Simulation summary

* Pb$_2$SnTiO$_6$ [R3m, #160]: MACE-MPA-0 (machine-learned potential) (remark: without LO-TO splitting) highest zone-center phonon frequency 720 cm⁻¹
* PtReS$_4$ [P2/m, #10]: rev-vdW-DF2 shortest distance from Re to its first shell of neighbours 2.384 Å, longest distance from Re to its first shell of neighbours 2.403 Å
* GeSi$_3$ [Cm, #8], uniaxially strained by +0.75% along [100]: DFT (PBEsol) mean electron effective mass 0.27 electron masses
* CrTiCN [P4/mmm, #123], uniaxially strained by -1% along [100]: PET-OMat-S (machine-learned potential) (remark: not the ground state) volume 9.5 Å³ per atom
* potassium bromide [F-43m, #216]: DFT (PBEsol) density 2.046 g/cm³, mean distance to the nearest neighbour 3.154 Å, lattice constant a 7.284 Å, shortest distance from K to another atom 3.154 Å [experimental value: KBr (NaCl type, Fm-3m): density = 2.75 g/cm³ (293 K, X-ray)]
* CdZn$_3$SeTe$_3$ [Pmm2, #25]: RPBE mean electron effective mass 0.07 electron masses
* LiBiTi2O6 [R3]: DFT (PBE) hole mass (harmonic mean over directions) 2.084 m_e
* Mo$_3$Fe$_3$Ge$_2$ [Pmmm, #47]: DFT (PBE) density of states within about 0.2 eV of the Fermi level 0.848 states/eV per atom, spin polarisation near the Fermi level -30.42 %, largest spin moment on one atom 2.334 μB